{"compound": "As dangling bond backed by one each of As, Ga and In, with an Br atom added, near the interface of Al2O3 on As-terminated In0.5Ga0.5As(001)", "system": "top interface Al2O3/In0.5Ga0.5As(001) with As termination, no. 1, 0.9 Å on the In0.5Ga0.5As side", "method": "HISS", "remark": "one site in one model; shallow levels aren't counted; a lower structure may be missing; the passivant also bonds to other atoms", "stable charge state q for EF anywhere in the In0.5Ga0.5As band gap [e]": 0.00}